Calculated properties

Within r²SCAN+rVV10, a gain peak (mostly the O-H stretch of hydrogen-bonded OH bonded to Si; the lower in wavenumber of 2 such) in the infrared difference spectrum (after less before, reacting groups only, field normal to the surface, 20 cm-1 line width) of the step O-H* + SiMe3(NC4H8) → O-SiMe2(NC4H8)* + CH4 on amorphous SiO2 with 4.1 OH per nm² (1.5 nm² cell) (remark: such values missed their lab check in r2SCAN+rVV10; one small patch, and a learned potential made the glass; the product may have lower forms) is found to have a harmonic frequency of 2306 1/cm.
The band of the antisymmetric Ti-O stretch of O bonded to Mo and three Ti (one mode per cell) at the reacting site after the step O-H* + MoO2Cl2 → O-MoO2Cl* + HCl on TiN(111) with the next N layer sites fully taken by O and one third of the O capped with H (0.9 nm² supercell) was studied in GGA-PBEsol (remark: such values missed their lab check in r2SCAN+rVV10; an idealized termination; the product may have lower forms), where its harmonic frequency equals 383 1/cm.